Hf2MoAg (P4/mmm, tetragonal); hybrid DFT (HSE06); lowest zone-center optical phonon frequency (negative if imaginary): 67.74 cm⁻¹
Al4SnSiTe2 (I-4, tetragonal); DFT (PBEsol); lowest zone-center optical phonon frequency (negative if imaginary): 61.36 cm⁻¹
MgAgPdAu (Pmmm); PET-OMAD-S (machine-learned potential); lowest zone-center optical phonon frequency (negative if imaginary): 105.3 cm⁻¹
Pd7Sn (Fm-3m, cubic); SOGGA; lowest zone-center optical phonon frequency (negative if imaginary): 84.60 cm⁻¹
NbWSi2C4 (P3m1); hybrid DFT (HSE06); lowest zone-center optical phonon frequency (negative if imaginary): 84.44 cm⁻¹
Ag2Ga2GeO6 (C2/m, monoclinic), at 9 GPa; DFT (r2SCAN); lowest zone-center optical phonon frequency (negative if imaginary): 41.60 cm⁻¹
1T-TaS2 (P-3m1), +3.6% uniaxial strain along [11-20], other dimensions held; optB88-vdW; lowest zone-center optical phonon frequency (negative if imaginary): 189.8 cm⁻¹
YGaO3 (R-3c); DFT (r2SCAN); lowest zone-center optical phonon frequency (negative if imaginary): -101.0 cm⁻¹; mean clamped-ion dielectric constant: 4.257; polarization-averaged long-wavelength refractive index: 2.063; birefringence n_∥ − n_⊥ relative to the optic axis: -0.079
Li3Sb (Fm-3m, cubic); SevenNet-0 (machine-learned potential); lowest zone-center optical phonon frequency (negative if imaginary): 149.2 cm⁻¹
ScAg2Si2 (I4/mmm); HISS; lowest zone-center optical phonon frequency (negative if imaginary): 82.28 cm⁻¹
Pb3SnO (Pm-3m, cubic), on the lattice of Ca3SnO; DFT (PBEsol); lowest zone-center optical phonon frequency (negative if imaginary): 46.31 cm⁻¹
HfPt2Si2 (I4/mmm, tetragonal), on the lattice of HfNi2Si2; DFT (PBEsol); lowest zone-center optical phonon frequency (negative if imaginary): -54.70 cm⁻¹
AgRuGa (Pmmm, orthorhombic); SevenNet-l3i5 (machine-learned potential); lowest zone-center optical phonon frequency (negative if imaginary): 66.80 cm⁻¹
In3AlP2As2 (Pmm2); DFT (r2SCAN); lowest zone-center optical phonon frequency (negative if imaginary): 51.06 cm⁻¹; κ_l,avg (300 K): 20.49 W/(m·K); average κ_L at 300 K (isotopically pure): 20.52 W/(m·K)
NaBVO4 (I-4, tetragonal); DFT (r2SCAN); lowest zone-center optical phonon frequency (negative if imaginary): 136.3 cm⁻¹
V2IrC (R3m, rhombohedral); DFT (PBEsol); lowest zone-center optical phonon frequency (negative if imaginary): 117.3 cm⁻¹; basal-plane resistivity due to electron-phonon scattering at 300 K: 17.76 μΩ cm; ρ_c (phonon-limited, 300 K): 34.03 μΩ cm; dimensionless electron–phonon coupling λ_el-ph: 0.311; 300 K electron mean free path: 6.840 nm